First-principles data

With r2SCAN+rVV10//rev-vdW-DF2, we obtain for the reaction Ni(iPr-dad)* → Ni* + iPr-dad* on Al-terminated Ni2Al3(10-11) (iPr-dad: 1,4-diisopropyl-1,4-diazabutadiene) (remark: this method puts whole depositions too far uphill; the surface itself rearranges) a ΔrE for separately adsorbed species of 0.03 eV.
Calculations on the etch step (*P)2(*PBr)GaBr → the surface without it + GaBr(g) (GaBr leaving; once the site has reacted with 1 Br2) on pristine GaP(110) surface (1.25 nm² slab cell) with RPBE//r2SCAN+rVV10 (remark: not checked against measurements; it's only for a move to another site) yield a ΔE_rxn (to adsorbed products) of 1.17 eV.
Calculations on the bond-breaking step that turns adsorbed TiF3 into adsorbed TiF2 plus fluorine adatom on Si/Ti-terminated Ti5Si3(0001) with RPBE//rev-vdW-DF2 (remark: this method puts whole depositions too far uphill; the program warned about an electronic state) yield a ΔrE for separately adsorbed species of -0.26 eV.
Calculations on the ligand dissociation Co(acac)* → Co* + acac* on the Co/Si termination of CoSi2(110) (acac: acetylacetonate) with RPBE//rev-vdW-DF2 (remark: this method puts whole depositions too far uphill) yield a ΔrE for separately adsorbed species of -0.80 eV.
With r2SCAN+rVV10//rev-vdW-DF2, we obtain for the reaction Al(N(CH3)2)(iPr-amd)* → Al(iPr-amd)* + N(CH3)2* on Al-terminated NiAl(100) (iPr-amd: N,N'-diisopropylacetamidinate) (remark: this method puts whole depositions too far uphill) a ΔrE for separately adsorbed species of -0.36 eV.
With rev-vdW-DF2, we obtain for the elementary step Si3H8* → SiH3SiHSiH3* + H* on the Si termination of Mo3Si(110) at 14.8 nm⁻² F precoverage (slab cell with a surface area of 1.35 nm²) (remark: not checked against measurements; the surface itself rearranges; the layer rearranges into a lower form than its reference; it may split as it lands; may include a further rebuilding of the surface) a ΔrE for separately adsorbed species of 0.10 eV.
With rev-vdW-DF2, we obtain for the reaction Ni(dmap)2* → Ni(dmap)* + dmap* on Ni/Si-terminated NiSi(111) precovered with 13.0 Si per nm² (1.54 nm² cell, dmap: 1-dimethylamino-2-propoxide) (remark: this method puts whole depositions too far uphill; the surface itself rearranges; the search may have missed a lower arrangement of the layer) a ΔrE for separately adsorbed species of -3.52 eV.
With rev-vdW-DF2, we obtain for the reaction Ir(EtCp)* + H* → Ir* + EtCpH* on Ir(100) (EtCpH: 1-ethylcyclopentadiene) (remark: this method puts whole depositions too far uphill) a ΔrE for separately adsorbed species of 0.69 eV.
Calculations on the bond-breaking step that turns adsorbed AlF2 into adsorbed AlF plus fluorine adatom on Al/Ru-terminated RuAl(110) with optB88-vdW//rev-vdW-DF2 (remark: this method puts whole depositions too far uphill) yield a ΔrE for separately adsorbed species of 0.44 eV.
With r2SCAN+rVV10, we obtain for the reaction Hf-O + H2 → Hf-H + H-O of one molecule with one Hf-O bond in amorphous phase of La2Hf2O7 (at one 2.15 Å bond picked for a low transition state and for a low product, with the attacked Hf bonded to 6 O, and the leaving O to 2 Hf and 2 La at angles of 90°, 123° and 126° to the bond) (remark: this method missed its lab check on reaction energies; a learned potential made the glass; other bonds change too; the search is unsure in glasses with a metal; the energy may include a settling of the glass) a product-state energy with the free molecule plus empty glass as the zero of energy (negative = more stable) of -0.02 eV.
With HSE06-D3(BJ)//r2SCAN+rVV10 with a ωB97M-V cluster correction, we obtain for the etch step (*Si)Si(OH)3 + H2O2(g) → *Si(OH) + Si(OH)4(g) (H2O2 breaking the last Si-Si back bond; once the site has reacted with 2 H2O) on H-covered Si(110) with one adatom bound to each topmost Si (A_cell = 1.25 nm²) (remark: not checked against measurements; may include the relief of strain in an etched pit) a reaction energy ΔEr (free reactants → free products) of -6.63 eV, an energy of reaction from infinitely separated reactants to surface-bound products prior to desorption of -7.28 eV and a desorption energy of the gas-phase product of 0.65 eV.
With r2SCAN+rVV10, we obtain for the reaction CH3* + H* → CH4(g) (recombinative desorption) at two bonded surface atoms (Ga-CH3 and N-H) on otherwise bare GaAs(110) (in-plane supercell area 1.35 nm²) (remark: not checked against measurements) a reaction energy to the separated products of 0.91 eV, a reaction energy with products still adsorbed of 0.71 eV and a desorption energy of the gaseous product of 0.20 eV.